Si: silicon with 1 C and 2 H added, structure fe4f3f
functional: PBEsol
energy relative to the starting structure: -0.38 eV